Calculated properties

## α-quartz SiO2 (P3221, No. 154), Pb on the Si site, charge -1, spin 1/2, about C1 symmetry, nucleus: Pb with 4 O at 2.10 to 2.18 Å, part of the defect and with the most spin
PBEsol on HSE06 geometries results
remark: the isotropic part lacks core polarization
A_iso(²⁰⁷Pb): 29356 MHz
anisotropic ²⁰⁷Pb hyperfine constant b (A∥ = a + 2b): 48.9 MHz